Calculated properties

In5Sn (R32), -1% biaxial strain in the (0001) plane; SevenNet-l3i5 (machine-learned potential) (remark: doubtful: it relaxed to a cell whose proportions differ from the given one's by over 8%); volume: 28 Å³ per atom